Simulation summary

1. dried a-SiO₂ substrate with strained Si exposed at the surface and free OH at 1.4 groups/nm², SnCl4 adsorbed, simulation cell cross-section 1.45 nm²: transition-state theory on rev-vdW-DF2//r²SCAN+rVV10 (remark: not checked against measurements; one patch of a glass that a learned potential made; the slab has a lower form) Arrhenius activation energy for molecular desorption (250 °C) 0.58 eV, log10 k_des (k_des in s⁻¹) for desorption of the intact molecule at 150 °C 10.0, log10 k_des (k_des in s⁻¹) for desorption of the intact molecule at 250 °C 11.3, log10 k_des (k_des in s⁻¹) for desorption of the intact molecule at 350 °C 12.2, log10 k_des (k_des in s⁻¹) for desorption of the intact molecule at 450 °C 12.8
2. non-crystalline Al₂O₃ with 7.2 surface OH groups per square nanometer, WCl5 adsorbed on a full inhibitor layer of acetic acid (bound by AcOH + OH* → C2H3O2* + H2O; 5.4 per nm²), less one molecule per cell,, simulation cell cross-section 1.11 nm²: transition-state theory on r²SCAN+rVV10 (remark: not checked against measurements; one patch of a glass that a learned potential made; the reference layer relaxed to a lower form; the slab has a lower form; with estimated vibrations) Arrhenius activation energy for molecular desorption (400 °C) 1.46 eV, log10 A (s⁻¹), molecular desorption, 400 °C 18.1, log10 k_des (k_des in s⁻¹) for desorption of the intact molecule at 250 °C 4.0, log10 k_des (k_des in s⁻¹) for desorption of the intact molecule at 400 °C 7.2, log10 k_des (k_des in s⁻¹) for desorption of the intact molecule at 550 °C 9.1
3. clean ruthenium (0001) surface, bis(acetylacetonato)dicarbonylruthenium adsorbed on a full inhibitor layer of aniline (bound by aniline → C6H6N* + ½ H2; 1.9 per nm²), simulation cell cross-section 1.57 nm²: transition-state theory on rev-vdW-DF2//r²SCAN+rVV10 (remark: not checked against measurements; with estimated vibrations) Arrhenius activation energy for molecular desorption (250 °C) 2.06 eV, log10 k_des (k_des in s⁻¹) for desorption of the intact molecule at 150 °C -4.2, log10 k_des (k_des in s⁻¹) for desorption of the intact molecule at 250 °C 0.6, log10 k_des (k_des in s⁻¹) for desorption of the intact molecule at 350 °C 3.7
4. non-crystalline HfO₂ with 6.7 surface OH groups per square nanometer, (cyclopentadienyl)tris(dimethylamido)hafnium adsorbed on a full inhibitor layer of iodoethane (bound by EtI → C2H5* + I*; 1.7 per nm²), simulation cell cross-section 1.19 nm²: transition-state theory on optB88-vdW//r²SCAN+rVV10 (remark: not checked against measurements; one patch of a glass that a learned potential made; with estimated vibrations) Arrhenius activation energy for molecular desorption (250 °C) 1.16 eV, log10 k_des (k_des in s⁻¹) for desorption of the intact molecule at 150 °C 5.2, log10 k_des (k_des in s⁻¹) for desorption of the intact molecule at 250 °C 7.9, log10 k_des (k_des in s⁻¹) for desorption of the intact molecule at 350 °C 9.7
5. clean tungsten (110) surface, isopropoxodimethylaluminium adsorbed on a full inhibitor layer of aniline (bound by aniline → C6H6N* + ½ H2; 2.0 per nm²), less one molecule per cell,, simulation cell cross-section 1.48 nm²: transition-state theory on optB88-vdW//r²SCAN+rVV10 (remark: not checked against measurements; with estimated vibrations) Arrhenius activation energy for molecular desorption (250 °C) 2.36 eV, log10 k_des (k_des in s⁻¹) for desorption of the intact molecule at 150 °C -8.3, log10 k_des (k_des in s⁻¹) for desorption of the intact molecule at 250 °C -2.9, log10 k_des (k_des in s⁻¹) for desorption of the intact molecule at 350 °C 0.8
6. amorphous Si₃N₄ surface with 4.3 NH₂ and 4.3 NH groups per nm² after MoO₂Br₂ reacts with N-H* to form N-MoO₂Br* and release HBr, H2 adsorbed, simulation cell cross-section 1.16 nm²: transition-state theory on ωB97M-V//r²SCAN+rVV10 (remark: not checked against measurements; one patch of a glass that a learned potential made; the precursor's own reaction is doubtful; the slab has a lower form) Arrhenius activation energy for molecular desorption (250 °C) 0.03 eV, log10 k_des (k_des in s⁻¹) for desorption of the intact molecule at 150 °C 12.5, log10 k_des (k_des in s⁻¹) for desorption of the intact molecule at 250 °C 12.6, log10 k_des (k_des in s⁻¹) for desorption of the intact molecule at 350 °C 12.6, log10 k_des (k_des in s⁻¹) for desorption of the intact molecule at 450 °C 12.6
7. clean TiN(100) surface, MoO2Cl2 adsorbed on a full inhibitor layer of pivalic acid (bound by tBuCOOH → C5H9O2* + ½ H2; 3.9 per nm²), less one molecule per cell,, simulation cell cross-section 1.78 nm²: transition-state theory on optB88-vdW//r²SCAN+rVV10 (remark: not checked against measurements; it binds more strongly between the inhibitors; the adsorbed precursor is ionized, so this holds only at about one per cell; with estimated vibrations) Arrhenius activation energy for molecular desorption (400 °C) 0.65 eV, log10 k_des (k_des in s⁻¹) for desorption of the intact molecule at 250 °C 10.1, log10 k_des (k_des in s⁻¹) for desorption of the intact molecule at 400 °C 11.6, log10 k_des (k_des in s⁻¹) for desorption of the intact molecule at 550 °C 12.4